Calculated properties

Compound, Case, Functional, Remark, Result
underdense amorphous InGaZnO4 of density 5.24 g/cm³, "Zn atom (bonded to 4 O at 1.88 to 2.06 Å), defect-free, quenched sample 5", r2SCAN meta-GGA, such values missed their lab check; a learned potential made the glass, C_Q(⁶⁷Zn) 25.5 MHz; EFG asymmetry parameter η 0.27
Pca2_1 ZrO2 (101) slab in vacuum (8 cation layers), "polar axis c, 1×2 cell, with 3 × (F⁻ added on the positive face and O replaced by F on the negative face) per 74 Å² cell", r²SCAN+rVV10, the same calculation in HSE06 missed its lab check; the k-mesh can miss a band edge, "IP (bulk VBM, P⁺ surface) 7.77 eV; ionisation potential from the bulk valence band maximum at the negatively polarised face 6.58 eV"
amorphous Al2O3 with 7.2 OH per nm², "reaction C2F3O2* + H* → CF3COOH at a full inhibitor layer of CF3COOH (bound by CF3COOH + OH* → C2O2F3* + H2O; 3.6 per nm²), 1.11 nm² cell", ωB97M-V//r²SCAN+rVV10, r2SCAN+rVV10 missed its lab check on layers' densities and losses; one patch of a glass that a learned potential made; the slab has a lower form, "activation barrier 0.92 eV; E_rxn, adsorbed final state 0.74 eV; ΔE_rxn to the separated products 1.65 eV; by-product desorption energy 0.92 eV"
SiO2 on diamond(111), C atom (bonded to 1 O at 1.42 Å and 3 C at 1.54 to 1.55 Å; 0.7 Å into the diamond from the interface) in a stack, r²SCAN ΔSCF on HSE06 geometries, atoms' shifts narrowly missed their lab check; one small model of the interface, core-level C 1s binding-energy shift (relative to the mean line inside the diamond) 1.40 eV